Formula	Space group	Case	Functional	Remark	Result
AlH$_{3}$(N(CH$_{3}$)$_{3}$)(a) → AlH$_{3}$(a) + N(CH$_{3}$)$_{3}$(a) on mixed Al/Ir-terminated IrAl (110)	-	-	rev-vdW-DF2	this method missed its lab check; it probably has a faster way to split	activation barrier relative to the adsorbed reactant 0.89 eV; E$_{TS}$ relative to the gas-phase reactant -2.77 eV
the aqueous cleavage of the Si-O bond of Si(CH3)2(OSi(CH3)3)-OSi(CH3)3 by OH⁻	-	3 further explicit waters, etchant at 1 mol/L, associative path	ωB97M-V/C-PCM//B3LYP-D4	this method missed its lab check	Gibbs free energy barrier at 25 °C (largest rise from the reactants or any preceding minimum) 89.0 kJ mol⁻¹; decadic logarithm of the Eyring–Polanyi rate per bond in s⁻¹ at 25 °C with etchant at 1 mol dm⁻³ -2.8
atomic H adsorbed on bare Ru(10-10)	-	coverage 1.09 per nm²	RPBE	-	shortest H(adsorbate)-Ru(surface) bond length 1.87 Å
the Σ59 (3 3 10)[1-10] symmetric tilt grain boundary in bcc Mo	-	-	LAK + Landauer transport	the same calculation in r2SCAN missed its lab check	areal resistance 0.990 fΩ m²; average reflection probability R 53.9 %; Landauer–Büttiker conductance per unit area 0.5443 ×10¹⁵ S/m²
W(110) with 0.9×10¹⁴ F/cm² on its terrace	-	etch step *WO2 + *F → WO2F(g) (the W is an adatom, and takes F from the terrace), in-plane supercell area: 1.13 nm2	RPBE//r2SCAN+rVV10	not checked against measurements; a higher saddle may lie on the way	energy barrier 0.96 eV; E$_{TS}$ − E$_{products}$(ads) 1.16 eV
amorphous oxide of In and Ga in the atomic ratio 3:1	-	Ga atom (with a share of the trapped electrons; neighbours O at 1.86, 1.88 and 1.89 Å; nearest metal In at 2.74 Å; 1.31 Å from the defect) at an O vacancy holding one H (charge -1; as H on metal; the missing O was bonded to 3 In and 1 Ga; nearest metals Ga at 1.3 Å, In at 1.7 Å, In at 2.6 Å, In at 2.6 Å and In at 3.7 Å)	LAK ΔSCF on r2SCAN geometries	not checked against measurements; a learned potential made the glass; metals trap two of the electrons, and in HSE06 such forms are almost never as stable as charge +1; without the cell's charged background, about 0.2 eV higher per unit of positive charge	XPS chemical shift ΔE$_{b}$ of the Ga 2p level relative to its mean in the defect-free film -0.14 eV
appearance of I⁺ from gaseous IrOI$_{2}$ under electron impact (co-products: IrOI + 2 e⁻)	-	-	r2SCAN-D4//ωB97X-D3(BJ)	not checked against measurements; includes a large, rough spin-orbit shift; a ground state's spin is unsure	thermodynamic energy threshold E$_{thr}$ at 0 K 12.90 eV
GaN (gallium nitride)	F-43m	In substituting for Ga at an intrinsic stacking fault (ISF) on (111), net charge 0 e	HSE06 on r2SCAN geometries	not checked against measurements	segregation energy at the site closest to the fault plane (negative = bound) -0.001 eV; ΔE$_{seg}$ (most favorable site near the fault, negative = segregation favored) -0.007 eV